crystal  symmetry  case  method  remark  result  lab value
NaH  Fm-3m  (110) surface, 3.4 Å film  DFT-PBE  -  CBM depth below vacuum 1.43 eV  -
Sn3N4  P31c  -  SevenNet-0+D3(BJ) (machine-learned potential)  -  G_VRH 38.72 GPa; Young's modulus (Voigt–Reuss–Hill average) 102.4 GPa; C11 152.3 GPa; C12 76.36 GPa; C13 63.48 GPa; C33 151.1 GPa  Sn3N4 (γ, spinel, Fd-3m): shear modulus = 64 GPa (nanoindentation)
ordered InP0.2As0.8  #160  (11-20) slab, 6.4 Å film  DFT-PBEsol  -  surface energy 0.60 J m-2  -
In2GaAs2Sb  P3m1  (11-20) surface, 6.5 Å film  r²SCAN+D4  -  valence band maximum below the vacuum level 5.01 eV  -
ordered PdSi0.25Ge0.75  #6  -  DFT-PBEsol  -  cell volume per atom 15.5 Å³/atom  -
ordered BaI1.25Cl0.75  #6  -  DFT (LDA)  -  polycrystalline shear wave velocity 1.563 km s⁻¹; elastic-constant Debye temperature TD 159.7 K  -
cubic gallium phosphide  -  (110) slab, 3.9 Å film  DFT-PBE  -  calculated bandgap energy 1.89 eV  bulk GaP (zincblende, F-43m): band gap = 2.3 eV (300 K)
hafnium zirconium selenide Hf2ZrSe6  #148  two-dimensional structure, 2 layers  PBE+D3(BJ)  -  valence band maximum below the vacuum level 5.45 eV  -
MoSTaTe3  #156  -  DFT (LDA)  doubtful  electronic density of states near the Fermi level (within about 0.4 eV) 0.495 states/eV per atom  -
BrFeMnP  #25  two-dimensional structure, 4 layers  r²SCAN+rVV10  -  total magnetic moment per atom 1.44 μB/atom  -
potassium hexachloropalladate(IV) (K2PdCl6)  #225  (111) slab, 17.2 Å film  DFT-PBE  -  CBM depth below vacuum 5.60 eV  -
BiSb3Te6  #6  two-dimensional structure, 1 layer  DFT (LDA)  doubtful: it includes the strain energy of another functional's geometry  enthalpy of formation -0.08 eV atom⁻¹  -
intermetallic Fe2Ni3  #166  -  DFT-PBEsol  doubtful: it includes the strain energy of another functional's geometry  enthalpy of formation 0.04 eV atom⁻¹  -
ordered W0.25Mo0.75S2  #8  point defect Cl_S (site 6 of 6), 12.5% Cl  PBE+D3(BJ)  -  cell parameter a 10.88 Å; b lattice parameter 6.306 Å; c-axis length 6.320 Å; average nearest-neighbor distance at the 3-coordinate dopant site 2.508 Å; volume change per atom 0.682 %  -
lanthanum yttrium gallium oxide LaYGa2O6  #155  -  PW91  -  cell volume per atom 11.9 Å³/atom  -
ordered Ta0.5Nb0.5Ga3  #67  (110) slab, 9.2 Å film  DFT-PBE  -  average nearest-neighbour interatomic distance 2.655 Å; film thickness measured between the outermost atomic centers 7.673 Å; shortest interatomic distance d_min 2.583 Å  -
intermetallic Fe4CoNi2  #166  -  PET-OMat-S (machine-learned potential)  without LO-TO splitting  maximum zone-center phonon frequency (no LO-TO splitting) 261 cm-1  -
titanium nitride Ti3N2  #167  -  DFT-PBEsol  -  enthalpy of formation -1.62 eV atom⁻¹  -
Cu3Au-type Ir3Zr  -  (111) slab, 4.6 Å film  DFT (LDA)  -  electronic density of states near the Fermi level (within about 0.2 eV) 0.707 states/eV per atom  -
ClPRb4  #31  (100) slab, 5.3 Å film  DFT-PBEsol  -  work function Φ 1.78 eV  -
ordered BaZr0.5Ti0.5O3  #225  neutral point defect V_Ti, 40-atom cell  DFT-r2SCAN  doubtful: the moment doesn't fit the electron count, so bands are partly filled on this k-mesh  net magnetic moment of the simulation cell (spin only) 3.333 Bohr magnetons; maximum spin magnetic moment on a single atom 0.460 Bohr magnetons  -
ordered MgTe0.25Se0.75  #160  point defect Br_Se (site 1 of 3), under -3% of biaxial strain in the (0001) plane (on the ordered crystal's own axes), 1 in 12  PBE+D3(BJ)  doubtful  net magnetic moment of the simulation cell (spin only) 0.483 Bohr magnetons; maximum spin magnetic moment on a single atom 0.007 Bohr magnetons  -
tin diselenide (SnSe2)  #180  -  DFT-PBE  -  enthalpy of formation -0.15 eV atom⁻¹  SnSe2 (P-3m1): formation enthalpy = -121.34 kJ/mol
intermetallic MoCoAl10  #148  point defect Zn_Al (next to 9 Al and 3 Co), 2.5% Zn  DFT-r2SCAN  -  electronic density of states near the Fermi level (within about 0.4 eV) 0.420 states/eV per atom  -